Computed values

crystal	space group	functional	result
Ta3Ga	Cmcm	PET-OMAD-S (machine-learned potential)	G_Hill 68.76 GPa; aggregate Young's modulus Y (VRH) 182.9 GPa; highest zone-center phonon frequency of the computed cell 219.3 cm⁻¹; Voigt-Reuss-Hill Poisson ratio ν_VRH 0.330; longitudinal sound velocity v_l (polycrystalline) 4.237 km s⁻¹; shear sound speed (polycrystalline) 2.135 km s⁻¹
tetragonal Al₂CdTi	P4/mmm, tetragonal	MACE-MPA-0 (machine-learned potential)	G_Hill 63.10 GPa; aggregate Young's modulus Y (VRH) 157.1 GPa; c11 170.8 GPa; c12 72.76 GPa; c13 71.00 GPa; c33 153.4 GPa